At the r²SCAN+rVV10 level, orthorhombic Y4IrSe2 in Cmcm, #63 shows a net magnetization of 0.020 T and a spin polarization of the density of states at the Fermi level of 19 %. According to r²SCAN, tetragonal MgMn3Pt12 in P4/mmm, #123 has a net magnetization of 0.66 T and a spin polarization of the density of states at the Fermi level of 16 %.